DFT results

## ScBiSb2S6 (Cm)
B3PW91 results
remark: doubtful: it includes the strain energy of another functional's geometry
energy relative to the composition-weighted average of BiSbS3 and ScSbS3 in their C2/m forms: 10.46 meV/atom